DFT results

* bare (0001) face of ruthenium, tricarbonyl(trimethylenemethane)ruthenium adsorbed on a full inhibitor layer of ethanol (bound by EtOH → C2H5O* + ½ H2; 5.7 per nm²), 1.57 nm² supercell: r²SCAN+rVV10 (remark: it binds more strongly between the inhibitors) shortest distance from the molecule's O to an inhibitor's H 2.62 Å, height of the precursor's Ru above the undisturbed layer's top heavy atom 2.7 Å, net Bader charge of the adsorbed molecule -0.02 e
* bare Cu(111), tricarbonyl(trimethylenemethane)ruthenium adsorbed on a full inhibitor layer of aniline (bound by aniline → C6H6N* + ½ H2; 5.4 per nm²), 1.48 nm² cell: r²SCAN+rVV10 shortest distance from the molecule's O to an inhibitor's H 2.63 Å, height of the precursor's Ru above the undisturbed layer's top heavy atom 4.0 Å, net Bader charge of the adsorbed molecule -0.01 e